Q: What does LDA give for TiSn3S6Te2 (P3m1)?
A: The density of states within about 0.4 eV of the Fermi level is 0.281 states/eV per atom.

Task: estimate the PBEsol result for nickel germanide (Ni5Ge) (Cmme).
Answer: density of states within about 0.4 eV of the Fermi level 1.366 states/eV per atom, spin polarisation near the Fermi level -12.99 %, shear modulus (Hill average) 77.58 GPa, Young's modulus (Hill average) 208.5 GPa, largest spin moment on one atom 0.199 μB and Poisson's ratio (Hill average) 0.344

Q: What does LDA give for Y4CSeS2 (P2/m)?
A: The density of states within about 0.4 eV of the Fermi level is 0.289 states/eV per atom.

Task: estimate the r2SCAN result for a neutral Zn-site vacancy (next to 4 Nb and 8 Zn) in Zr-Nb-Zn compound ZrNbZn6 (P4/mmm) (32 atoms per supercell).
Answer: density of states within about 0.4 eV of the Fermi level 0.548 states/eV per atom

Q: What does HSE06 give for neutral antisite Ti on the W sublattice (next to 4 Ti and 4 W) in Ti-W compound Ti3W5 (C2/m) (24 atoms per supercell)?
A: The density of states within about 0.4 eV of the Fermi level is 0.766 states/eV per atom.

Q: What does PBEsol give for a neutral Rh-site vacancy in Y-Hf-Rh compound Y2HfRh2 (P4/mbm) (30 atoms per supercell)?
A: The density of states within about 0.4 eV of the Fermi level is 0.807 states/eV per atom.

Task: estimate the v2-sregTM result for neutral antisite Au on the Pd sublattice in Sc-Pd-Au-Zn compound ScPdAuZn (F-43m) (32 atoms per supercell).
Answer: density of states within about 0.4 eV of the Fermi level 0.480 states/eV per atom

Q: What does r2SCAN+SOC give for lanthanum yttrium phosphide (LaYP2) (P4/mmm)?
A: The density of states within about 0.4 eV of the Fermi level is 0.094 states/eV per atom.